Within PET-OMAD-S (machine-learned potential), Sb₃AlPAs₃ [R3m, No. 160] (remark: doubtful: it relaxed to a cell whose proportions differ from the given one's by over 8%; without LO-TO splitting) is found to have a top zone-centre optical mode of 391 cm-1. AgLuZn [P-62m] was studied in PBEsol (remark: without LO-TO splitting), where its top zone-centre optical mode equals 187 cm-1. Within PBEsol, Pb₂Sn₂SSe₃ [Pmm2, No. 25] (-0.75% strain applied along the [010] axis) (remark: without LO-TO splitting) is found to have a top zone-centre optical mode of 178 cm-1. Within PET-MAD-S 1.6 (machine-learned potential), Mg₂PbHg₃Se₃Te₃ [Cm, No. 8] (remark: without LO-TO splitting) is found to have a top zone-centre optical mode of 272 cm-1. Within PET-MAD-S 1.6+D3(BJ) (machine-learned potential), CsRbAuBr [F-43m, No. 216] (remark: without LO-TO splitting) is found to have a top zone-centre optical mode of 79 cm-1. CsRb₅C₂O₆F₂ [Pm, No. 6] was studied in PBEsol (remark: without LO-TO splitting), where its top zone-centre optical mode equals 1387 cm-1. Within PET-OMat-S+D3(BJ) (machine-learned potential), In2GaAlP4 [P-4m2] (remark: without LO-TO splitting) is found to have a top zone-centre optical mode of 428 cm-1. Within HSE06, Cr2Pd [P4/nmm] (at 2 GPa) (remark: without LO-TO splitting) is found to have a top zone-centre optical mode of 425 cm-1. Within PBEsol, ZrIrP [F-43m, No. 216] (remark: without LO-TO splitting) is found to have a top zone-centre optical mode of 256 cm-1. Within AM05, Ba₄N₂HI [R-3m, No. 166] (remark: without LO-TO splitting) is found to have a top zone-centre optical mode of 680 cm-1. Within PBEsol, InBN₂ [P-4m2, No. 115] (at a pressure of 1.5 GPa) (remark: without LO-TO splitting) is found to have a top zone-centre optical mode of 886 cm-1. BaSr₃SbBr₅ [Imm2, No. 44] (under biaxial strain of -2.4% in the (010) plane, other dimensions fixed) was studied in PBEsol (remark: without LO-TO splitting), where its top zone-centre optical mode equals 167 cm-1. Within PBEsol, CdZnSSe [P-4m2] (on the lattice of MgZnSSe) (remark: without LO-TO splitting) is found to have a top zone-centre optical mode of 310 cm-1. GaAlB2As4 [Amm2] was studied in PBEsol (remark: without LO-TO splitting), where its top zone-centre optical mode equals 605 cm-1. Within PET-OMAD-S (machine-learned potential), Ti6PtPd [Pm-3] (remark: without LO-TO splitting) is found to have a top zone-centre optical mode of 293 cm-1. Within Stillinger-Weber (force field), Cd₃HgTe₄ [R3m, No. 160] (+1.5% strain applied along the [1-100] axis) (remark: without LO-TO splitting) is found to have a top zone-centre optical mode of 201 cm-1. BaSWO6 [P3] was studied in PBEsol (remark: without LO-TO splitting), where its top zone-centre optical mode equals 977 cm-1. Lu [P6₃/mmc, No. 194] was studied in r²SCAN (remark: without LO-TO splitting), where its top zone-centre optical mode equals 127 cm-1. Within PET-OMAD-S (machine-learned potential), Sc₆GaN₇ [I4/mmm, No. 139] (remark: without LO-TO splitting) is found to have a top zone-centre optical mode of 701 cm-1. Within HSEsol, NbZr₂C [Cmcm, No. 63] (remark: without LO-TO splitting) is found to have a top zone-centre optical mode of 525 cm-1. Within rVV10, Nb₂S [P4/nmm, No. 129] (remark: without LO-TO splitting) is found to have a top zone-centre optical mode of 300 cm-1. CsMgBiBr6 [P312] was studied in PBEsol (remark: without LO-TO splitting), where its top zone-centre optical mode equals 241 cm-1. Fr₂CdH₄ [I4/mmm, No. 139] was studied in r²SCAN (remark: doubtful: two programs disagree under PBEsol; without LO-TO splitting), where its top zone-centre optical mode equals 1095 cm-1. Within r²SCAN, Pb₂Sb₂O₄BrCl [Amm2, No. 38] (+1.6% strain applied along the [001] axis) (remark: without LO-TO splitting) is found to have a top zone-centre optical mode of 572 cm-1.